DFT results

| Crystal | Space group | Case | Functional | Remark | Result |
|---|---|---|---|---|---|
| orthorhombic CuS | Cmcm | r2SCAN structure, axes a < b < c | DFT-PBEsol | - | areal ballistic conductance for transport normal to the (001) plane 0.140 ×10¹⁵ S/m²; areal ballistic conductance for transport normal to the (100) plane 0.427 ×10¹⁵ S/m²; areal ballistic conductance for transport normal to the (010) plane 0.419 ×10¹⁵ S/m²; areal ballistic conductance for transport normal to the (110) plane 0.420 ×10¹⁵ S/m²; areal ballistic conductance for transport normal to the (101) plane 0.417 ×10¹⁵ S/m²; areal ballistic conductance for transport normal to the (011) plane 0.392 ×10¹⁵ S/m² |
| YAG (Y₃Al₅O₁₂) | Ia3̄d | As_Y center | DFT-r2SCAN | - | Bader charge on As for defect charge state q = +2 2.60 e; Bader charge on As for defect charge state q = +1 2.07 e; Bader charge on As for defect charge state q = 0 1.74 e |
| isolated neutral He–S atom pair | - | screened-to-unscreened ratio of the internuclear potential, for the lowest state found | scalar-relativistic r2SCAN | not checked against measurements | Coulomb screening function at an internuclear distance of 0.05 Å 0.718; Coulomb screening function at an internuclear distance of 0.07 Å 0.644; Coulomb screening function at an internuclear distance of 0.1 Å 0.550; Coulomb screening function at an internuclear distance of 0.125 Å 0.485; Coulomb screening function at an internuclear distance of 0.15 Å 0.430; Coulomb screening function at an internuclear distance of 0.2 Å 0.348 |
| free-standing (001) slab of polar orthorhombic (Pca21) ZrO₂ with 6 cation layers | - | [001] polar axis, two-sided H₂O adsorption, 4 per side per 27 Å² cell, sides defined by the as-cut polarization | PBEsol on r2SCAN+rVV10 geometries | not checked against measurements; the film left that phase as it relaxed, and what it became depends on the search; some molecules are loosely bound and turn easily; sensitive to the arrangement of H | vacuum level step across the film (positive-polarization side minus negative-polarization side) -1.52 eV |
| pristine RuAl (110) facet | - | surface Al atom (bonded to 6 Ru and 3 Al, and to S of the adsorbate; 0.2 Å below the adsorbate-free surface's top heavy atom) beside intact adsorbed thiophene, at a coverage of 1.00/nm² | r2SCAN on r2SCAN+rVV10 geometries | at best metastable, as a reacted form is lower | ground-state q_Bader(Al) 2.06 e; atoms-in-molecules (AIM) charge on Al with the core vacancy present and its charge counted 0.82 e |
| m-HfO₂ | - | Au_Hf center, charge 0, spin 1/2, about C1 symmetry, nucleus: Hf with 7 O at 2.04 to 2.26 Å, 2.1 Å from the atom with the most spin | DD-PBE0 on HSE06 geometries | this charge is never the stable one | site spin magnetisation (Voronoi-cell integration) -0.007 electrons |
| reactant complex (RC) of the oxidative addition Rh(CH₂CHCH₂)(CO)(g) + HCl(g) → RhH(CH₂CHCH₂)Cl(CO)(g) | - | singlet spin state | PBE0-D3(BJ)//ωB97X-D3(BJ) | not checked against measurements | ΔH(298 K) relative to separated reactants -57.1 kJ/mol |
| the reaction Ru(C2H4)Cl(CO)3* → RuCl(CO)3* + C2H4* on Ru(0001) | - | - | harmonic transition-state theory on RPBE//rev-vdW-DF2 | only an estimate, as no saddle converged | log10 of the reverse reaction rate per site in s⁻¹ at unit coverages and 300 °C 5.0 |
| (100)-oriented HfF₄ surface | - | reaction Hf* + 4 F* + HCl(g) → Hf vacancy + HfF3Cl(g) + HF(g) at a top Hf atom (originally bonded to 6 F), surface area of 1.52 nm² per cell | rev-vdW-DF2//r2SCAN+rVV10 | r2SCAN+rVV10 missed its lab check on which materials etch | overall reaction energy per removed atom 2.90 eV |
| an isolated pair of neutral Sr atoms | - | lowest electronic state found, relative to the separate atoms | scalar-relativistic r2SCAN | not checked against measurements | energy relative to the separated atoms at R = 1.3 Å 69.66 eV; energy relative to the separated atoms at R = 1.4 Å 49.52 eV; energy relative to the separated atoms at R = 1.5 Å 35.70 eV; energy relative to the separated atoms at R = 1.6 Å 25.87 eV; energy relative to the separated atoms at R = 1.8 Å 13.90 eV; energy relative to the separated atoms at R = 2 Å 7.692 eV |
| non-crystalline Si₂N₂O with functional groups at areal densities of 1.7 nm⁻² (NH₂), 3.4 nm⁻² (OH) and 3.4 nm⁻² (NH) | - | etch step (*NH)2(*O)SiF + HF(g) + H2O(g) → (*NH)(*O)SiF2 + *NH2 + H2O(g) (HF breaking the Si-N back bond, with H2O as the proton's relay), at the Si initially coordinated to one F (1.59 Å), one O (1.64 Å) and two N (1.69, 1.71 Å), cleavage of its 1.71 Å bond, 1.18 nm² surface cell | r2SCAN+rVV10 | one patch of a glass that a learned potential made; one site of one small amorphous model; the surface is metastable, as it has a lower form | Hirshfeld charge at the saddle point on the Si atom taking part in the reaction 0.51 e; Hirshfeld charge at the saddle point on the F atom taking part in the reaction -0.22 e; Hirshfeld charge at the saddle point on the O atom taking part in the reaction -0.13 e |
| the aqueous equilibrium [Co(C4H4O6)(H2O)3] ⇌ [Co(C4H3O6)(H2O)3]⁻ + H⁺ | - | ligand, in any protonation state: L-tartrate | LC-ωPBE-D3(BJ)/SMD//B3LYP-D4 with no outer waters and a literature proton hydration energy | the same calculation in ωB97M-V/SMD missed its lab check; the method's mean absolute error on like measurements is 4.1 log units | −log Ka at 25 °C 13.2 |
| homogeneous gas reaction in which SiF₄ and BH₃ swap ligands to yield SiHF₃ and BH₂F | - | - | ωB97X-D3(BJ) | - | ΔS of reaction at 1 bar and 298 K 28.5 J/(mol K); ZPE correction to ΔH_rxn 4.6 kJ/mol |
| isolated neutral La–Pt atom pair | - | most stable electronic state found, E = 0 for the dissociated atoms | scalar-relativistic ωB97M-V | not checked against measurements; lacks spin-orbit coupling, which matters here | energy relative to the separated atoms at R = 2 Å -3.520 eV; energy relative to the separated atoms at R = 2.2 Å -5.061 eV |
| reaction Rh(Me-amd)(CO)2* → Rh(CH3NC(CH3)NCH2)(CO)2* + H* on Al/Rh-terminated RhAl(110) | - | Me-amd: N,N'-dimethylacetamidinate | rev-vdW-DF2 | this method missed its lab check | activation energy from the adsorbed reactant 0.88 eV; apparent activation energy relative to the gas-phase reactant -2.15 eV |
| polar orthorhombic (Pca21) HfO2 with Ba on 3.12% of the cation sites and compensating vacancies on 1.56% of the O sites | - | (111) film at -1% biaxial strain, one quasi-random Hf31BaO63 cell, uniform polarization reversal with the polar and spacer layers swapping roles | DFT-PBEsol | not checked against measurements; the saddle didn't fully converge | transition-state energy for polarization switching, relative to the initial polar state 77.0 meV per formula unit |
| wz-Al₀.₈₃Sc₀.₁₇N with a cation-site Lu concentration of 2.08% | - | stress-free, single Al₃₉Sc₈LuN₄₈ special quasirandom structure, collective polarization reversal through the hexagonal-BN-like intermediate | HSE06 on r2SCAN+rVV10 geometries | not checked against measurements | transition-state energy for polarization switching, relative to the initial polar state 146.0 meV per formula unit |
| H-covered 4H-SiC(0001) | - | reaction H(g) + H* → H2(g) (abstraction by a radical) at a surface Si atom, 0.98 nm² cell | ωB97M-V//r2SCAN+rVV10 with a CCSD(T) cluster correction | r2SCAN+rVV10 missed its lab check on barriers; no saddle was found | overall barrier height, largest energy difference between any state and a later, higher one, counting desorption 0.05 eV |
| TiN(100) (clean surface) | - | reaction Ru(dmbd)(CO)3 → Ru(dmbd)(CO)2* + CO* (Ru(dmbd)(CO)3 = tricarbonyl(2,3-dimethylbutadiene)ruthenium) at a full inhibitor layer of butylphosphonic acid (bound by BuPO3H2 → PC4H10O3* + ½ H2; 5.6 per nm²), less one molecule per cell,, A = 1.78 nm² per cell | optB88-vdW//r2SCAN+rVV10 | not checked against measurements; from a constrained structure, not a true saddle | ETS relative to the separated reactants 3.85 eV; change in transition-state energy on inhibition, inhibited minus uninhibited, most favourable site on each surface 4.70 eV |
| CH₃ on Al-terminated Al₃Ta(110) | - | - | rev-vdW-DF2 | this method missed its lab check | chemisorption or physisorption energy (negative if bound) -2.13 eV; formation energy with CH₄(g) and H₂(g) as reference states 0.33 eV |
| SiO₂ (amorphous, Si:OH = 6:1, model formula Si₃₆O₇₅H₆) | - | reaction Si-OH + HF → Si-F + H2O of one molecule with one Si-OH bond, cleavage of one 1.62 Å bond chosen for a low-lying transition state, between an attacked Si bonded to 4 O and a leaving O bonded to 1 H and 1 Si with a bond angle of 118° | PBE0-D3(BJ) on r2SCAN+rVV10 geometries | barely checked against measurements; the glass is a bond-switching model; probably about 0.2 eV too low, to judge by coupled cluster on molecules; the highest of 2 saddles | E(TS) − E(free molecule) − E(empty glass) 0.47 eV; Ea (from the molecule's lowest state next to the bond) 0.97 eV |
| gaseous ZrCl3(NHMe)⁻ | - | doublet, anion of: trichloro(methylamido)zirconium | ωB97X-D3(BJ) | - | ZPE 1.523 eV |
| titanium rhodium silicide TiRhSi | Pnma | r²SCAN geometry, b < a < c setting | r2SCAN + Boltzmann transport with a constant mean free path | this method missed its lab check; the bands' parts of the mean Hall coefficient nearly cancel, so unequal scattering could change even its sign | single-band carrier concentration at 295 K from the absolute value of the mean RH 8.62 ×10²² cm⁻³; Hall mobility at 295 K normalized to a 1 nm mean free path 0.472 cm²/Vs |
| a-Al₂O₃, surface OH number density = 7.2 per nm² | - | etch step *Al + *OH + HF(g) + H2O(g) → *Al-F + H2O(g) + H2O(g) (HF turning OH into H2O, with H2O as the proton's relay), surface area of 1.11 nm² per cell | ωB97M-V//r2SCAN+rVV10 | not checked against measurements; a better way to the gas may need less; a lower path may exist; one patch of a glass that a learned potential made; the surface is metastable, as it has a lower form | maximum energy climb along the path through desorption, from any state to a later one 0.95 eV |